Within SCAN+rVV10, Se₁₀SnZr₄ (C2/m, No. 12) (remark: doubtful: it includes the strain energy of another functional's geometry) is found to have an E_f of -1.27 eV per atom.
InTi₇ (Cmmm, No. 65) (at 3 GPa) was studied in PBEsol, where its N(E) within ~0.2 eV of E_F equals 1.310 states/eV per atom.
Within rev-vdW-DF2, BiFTe (P6₃mc, No. 186) is found to have a V/N of 27.2 Å3/atom.
cubic CaSiO3 perovskite (Pm-3m) (-2.25% biaxial strain in the (001) plane) was studied in AM05, where its total energy per atom referenced to zero strain equals 12.53 meV/atom and its average in-plane stress (tensile positive) equals -10.04 GPa.
arsenic trioxide (P6₃mc, No. 186) was studied in PBEsol, where its calculated energy band gap equals 1.75 eV. As measured, As2O3 (phase not stated) has a band gap of 4.0 eV (approximate value).
C₁₂H₁₂N₂Te₂ (P1̄, No. 2) was studied in HSE06+D3(BJ) (remark: doubtful: the cell may not be fully relaxed), where its average electron effective mass equals 1.14 m_0.
Within PBEsol, AgAuK₂Se₂ (P6̄m2, No. 187) is found to have a compression modulus of 35 GPa.
Within PBEsol+DMFT, Cr₂Rh₃ (I4/mmm, No. 139) (+2.25% shear strain between [110] and [001]) is found to have a largest lasting magnetic moment of any d shell in the paramagnetic regime of 0.664 μ_B, a largest unscreened (instantaneous) d-shell local moment of 2.215 μ_B and a quasiparticle mass enhancement of 1.496.